## WNb (Cmmm), (010) surface, 4.6 Å film
GGA-PBE results
surface energy per unit area: 2.65 J/m2

## Y2GaInN4 (R-3m), (11-20) surface, 8.4 Å film
GGA-PBEsol results
surface energy per unit area: 1.85 J/m2

## alpha-cristobalite SiO2 (P41212), (001) surface, 5.3 Å film
r²SCAN results
surface energy per unit area: 2.23 J/m2
lab value: SiO2 (phase not stated): mean surface energy = 0.287 J/m²

## (100)-oriented CaNi2Si2 surface (I4/mmm), 8.0 Å film
LDA results
remark: doubtful: it includes the strain energy of another functional's geometry
surface energy per unit area: 1.67 J/m2